{"formula": "monoclinic MoCaSr2O6", "sg": "P2_1/c", "xc": "r²SCAN", "bulk modulus B [GPa]": 126}
{"formula": "tetragonal In6CuNi2", "sg": "I4/mmm", "xc": "r²SCAN", "bulk modulus B [GPa]": 85}